pyrostilpnite Ag₃SbS₃ | r²SCAN | high-frequency dielectric constant ε∞ (r2SCAN) 8.99
Mg₃VSe₄ (Pm3̄m, cubic) | r2SCAN+rVV10 | maximum local magnetic moment 2.59 Bohr magnetons | saturation magnetization 0.00 T | E(lowest non-FM order) − E(FM) -61 meV per magnetic atom
GaAsSe (P-3m1) | r2SCAN+rVV10 | crystal density 5.12 g/cc | ΔE vs. competing phases 43 meV per atom | cohesive energy Ec 3.37 eV atom⁻¹ | density of states at the Fermi level 0.06 per eV per atom
MgNbB₄ (P6/mmm, hexagonal) | r²SCAN | shear modulus μ 154 GPa | elastic modulus 369 GPa
RbB4N4 (P-6m2) | r2SCAN+rVV10 | crystal density 1.90 g/cc | ΔE vs. competing phases 18 meV per atom | cohesive energy Ec 6.26 eV atom⁻¹ | density of states at the Fermi level 0.10 per eV per atom
Sc₇O₂N₅ (P1̄, triclinic) | r2SCAN, from the optical spectrum | intraband plasma energy ħω_p 4.75 eV
Rb₂W₃O₉(TeO₃) (P31c, trigonal), (101̄3)-oriented surface | r²SCAN | γ_surf 0.55 J m⁻²
Y₃AlPo₆ (Cmc2₁, orthorhombic), temperature: 900, bands: hse06, carriers: holes, doping: 19 | AMSET without the carriers' screening of phonons (r2SCAN's bands fitted to HSE06's, with spin-orbit coupling) | thermoelectric power from AMSET for 10¹⁹ holes/cm³ at 900 K 401 μV/K